First-principles data

SCAN gives a neutral vacant aluminum site in ZrRuAl [P31m] (27-atom host supercell, chemical potentials taken from the elemental phases) (remark: doubtful: it includes the strain energy of another functional's geometry) an energy of formation of 3.06 eV.
optB88-vdW predicts that W substituting for Mo in β-MoB2 [R-3m] (1 in 8) has a DOS within ~0.4 eV of E_F of 0.299 states/eV per atom.
r2SCAN gives a neutral aluminum-on-iridium antisite in LaIr2Al3 [Cmcm] (24-atom host supercell) an average outward relaxation of the first-neighbor shell around the defect of 0.044 Å and a maximum host-atom displacement Δr_max of 0.158 Å.
HLE17 gives Pb2Cd6Se4Te3S [Fmm2] a calculated band gap E_g of 1.60 eV.
PBEsol predicts that a (100) slab of BeCd2SeTe2 [I-4m2] (thickness t = 8.5 Å) has a calculated min. direct gap of 1.400 eV.
PBEsol predicts that La2YSb3O8I2 [I4mm] has an E_f of -2.31 eV per atom.
HSE06 predicts that a (10-10) slab of ScZr3Ru4 [R-3m] (thickness t = 3.9 Å) has a calculated band gap E_g of 0.00 eV.
B1WC predicts that Ba2LaTaO6 [C2/m] has a calculated largest energy gap near the Fermi level of 4.969 eV and a calculated energy separation between the highest filled and lowest empty states of 4.969 eV.
PBEsol gives MgPd5Zn2 [I4/mmm] a DOS within ~0.2 eV of E_F of 0.206 states/eV per atom, a VRH shear modulus G of 59.76 GPa, a VRH-averaged elastic modulus E of 159.1 GPa, an elastic stiffness c11 of 233.6 GPa, an elastic stiffness c12 of 96.66 GPa and an elastic stiffness c13 of 142.1 GPa.
HSE06 predicts that HfTaNbWC4 [Cm] has an E_f of -0.60 eV per atom.
HSE06 gives neutral boron at an interstitial site in Au3In4 [C2/m] (28-site supercell, μ_Au at the Au-rich limit) (remark: doubtful: it includes the strain energy of another functional's geometry) an energy of formation of 2.92 eV.
r2SCAN predicts that a (10-11) slab of BaGa3 [P6_3/mmc] (thickness t = 3.6 Å) has a surface energy per unit area of 0.55 J m⁻².